Calculations on a free-standing 1.12 nm thick (110) film of W in Im-3m (5 atomic layers, with 7 H atoms/nm² adsorbed in an ordered layer on the top face) with r2SCAN (remark: not checked against measurements) yield a surface binding energy per adsorbed H atom with respect to ½ H₂ (negative if favourable, not ZPE-corrected) of -0.82 eV. Calculations on a free-standing (0001) slab, 2.99 nm thick, of Ru in P6₃/mmc (14 atomic layers, with 7.9 H atoms/nm² adsorbed in an ordered layer on the top face) with PBEsol on rescaled r2SCAN geometries (remark: not checked against measurements) yield a surface binding energy per adsorbed H atom with respect to ½ H₂ (negative if favourable, not ZPE-corrected) of -0.80 eV. Calculations on a free-standing (111) slab, 0.71 nm thick, of Ag in Fm3̄m (3 atomic layers, with 6.9 H atoms/nm² adsorbed in an ordered layer on the top face) with RPBE on rescaled r2SCAN geometries (remark: not checked against measurements) yield a surface binding energy per adsorbed H atom with respect to ½ H₂ (negative if favourable, not ZPE-corrected) of 0.32 eV.